Calculated properties

Calculations on A7 antimony (applied [1-100]–[0001] shear of +3.38%) with HSE06 hybrid DFT yield a softest optical mode frequency at q = 0 (negative if unstable) of 125.8 cm-1.
With DFT (PBEsol), we obtain for beryllium zinc sulfide (BeZn4S5) in #119 ((001) biaxial strain, ε = -1.2%) a softest optical mode frequency at q = 0 (negative if unstable) of 70.27 cm-1, a mean electronic dielectric constant ε_∞ of 5.966, a direction-averaged n(0) of 2.443 and a Δn (n_e − n_o) of 0.035.
Calculations on SrB2PtO6 in #148 ((11-20) biaxial strain, ε = +2%) with DFT (PBEsol) yield a softest optical mode frequency at q = 0 (negative if unstable) of 107.7 cm-1, a mean electronic dielectric constant ε_∞ of 4.500 and a direction-averaged n(0) of 2.121.
With r2SCAN meta-GGA, we obtain for manganese zinc selenide (MnZnSe2) in #166 (remark: not the ground state) a softest optical mode frequency at q = 0 (negative if unstable) of 41.36 cm-1.
With PET-OMAD-S (machine-learned potential), we obtain for cesium sodium sulfide (CsNaS) in #131 a softest optical mode frequency at q = 0 (negative if unstable) of -98.92 cm-1.
Calculations on magnesium mercury sulfide (Mg3HgS4) in #215 ((110) biaxial strain, ε = +3%) with PBEsol+D4 yield a softest optical mode frequency at q = 0 (negative if unstable) of 55.55 cm-1, a mean electronic dielectric constant ε_∞ of 5.191 and a direction-averaged n(0) of 2.278.
With MACE-MPA-0 (machine-learned potential), we obtain for sodium lutetium selenide (NaLuSe2) in #166 a softest optical mode frequency at q = 0 (negative if unstable) of 109.8 cm-1.
Calculations on Ir4P4TeSe3 in R3 with PET-OMAD-S (machine-learned potential) yield a softest optical mode frequency at q = 0 (negative if unstable) of 113.5 cm-1.